First-principles data

Calculations on S on N's site next to Si on Al's site in wurtzite AlN (P63mc) (charge +1, spin 1/2, about Cs symmetry, nucleus: Al with 4 N at 1.89 to 1.93 Å, 3.28 Å from the atom with the most spin) with hybrid DFT (HSE06) (remark: the sign means little, as η is near 1) yield an aluminum-27 nuclear quadrupole coupling eQV_zz/h of -1.92 MHz and a ηQ of 0.98.
Calculations on substitutional nitrogen on the oxygen site adjacent to substitutional zinc on the aluminum site (N_O–Zn_Al) in sapphire (Al2O3) (charge -1, spin 1/2, about C1 symmetry, nucleus: Al with 5 O at 1.89 to 1.95 Å and 1 N at 1.94 Å, 1.94 Å from the atom with the most spin) with r²SCAN on HSE06 geometries yield an aluminum-27 nuclear quadrupole coupling eQV_zz/h of -5.47 MHz and a Voronoi atomic spin population ρ of -0.003 electrons.